Computed values

| Formula | Space group | System | Theory | Specific surface energy [J/m2] | expt. |
|---|---|---|---|---|---|
| F4 La1 Tl1(001) slab | P4/mmm | - | r²SCAN | 0.15 | - |
| Au1 Ga1 Zr1(10-12) slab | P-6m2 | - | r²SCAN | 1.59 | - |
| Ga1 Ge1 Ni4(102) slab | Pmc21 | no spin | r2SCAN+rVV10 | 1.97 | - |
| chalcopyrite BeSnAs2(112) slab | I-42d | - | r2SCAN+rVV10 | 1.02 | - |
| Mo7 Ti1(111) slab | P4/mmm | - | r²SCAN | 3.26 | - |
| La5Si3 | P63/mcm | (0001) surface | r²SCAN | 0.79 | - |
| body-centered cubic vanadium(321) slab | - | - | r²SCAN | 2.89 | V (bcc, Im-3m): mean surface energy 2.5 J/m² |
| Fe6 Ge6 Ti1(10-10) slab | P6/mmm | - | r²SCAN | 1.48 | - |